Computed values

At the DFT-r2SCAN level, GeV4Se8 (space group I-4m2) shows a density of electronic states at εF of 0.39 per eV per atom. According to DFT-r2SCAN, ZrTaPt4 (space group C2/m) has a density of electronic states at εF of 0.28 per eV per atom. According to DFT-r2SCAN, Sc2IrPt (space group P4/mmm) has a density of electronic states at εF of 0.41 per eV per atom. According to DFT-r2SCAN, VFe6Al5 (space group C2/m) has a density of electronic states at εF of 0.43 per eV per atom. At the DFT-r2SCAN level, Ti4V2Ga3C3 (space group C2/c) shows a density of electronic states at εF of 0.44 per eV per atom. At the DFT-r2SCAN level, Y2Al3 (space group Immm) shows a density of electronic states at εF of 0.58 per eV per atom. According to r2SCAN+rVV10, CaLaCu (space group I4mm) has a density of electronic states at εF of 0.98 per eV per atom. According to DFT-r2SCAN, Ca2NiCu2 (space group Immm) has a density of electronic states at εF of 0.51 per eV per atom.